First-principles data

formula, space group, method, max. thickness-shear k² [%], "highest transverse thin-film piezoelectric coefficient e_31,f [C/m²]", largest piezoelectric energy harvesting (PEH) figure of merit [GPa]
In3AsSe3, No. 31, r²SCAN+rVV10 and r²SCAN, 4.4, 0.25, 0.66
stannite Cu2HgGeS4, I-42m, DFT-r2SCAN, 4.3, 0.50, 1.8
BaSb, P-62m, r²SCAN+rVV10 and r²SCAN, 0.1, 0.05, 0.03
wurtzite CdTe, P63mc, r²SCAN+rVV10 and r²SCAN, 0.6, 0.14, 0.2